DFT results

At the r2SCAN+D3(BJ) level, tetragonal Sc3PdGaSn [I4/mmm] shows a formation energy from the elements of -0.73 eV/atom.
According to MACE-MPA-0 (machine-learned potential), a neutral Ga_i center in rhombohedral Ga3Al5P7As [R3m] (48-atom host supercell, chemical potentials taken from the elemental phases) has a defect formation energy of 2.32 eV.
At the r2SCAN meta-GGA level, triclinic Na3Cu3P2Se7S [P1] shows a mean atomic volume of 23.2 Å3/atom.
At the r2SCAN+SOC level, Al substituting for Si (next to 1 Ge, 4 Mo, 4 Si and 1 W) in W2MoGe3Si3 [Fmm2] (1 in 12) (remark: doubtful: it includes the strain energy of another functional's geometry) shows a substitutional energy of -0.01 eV.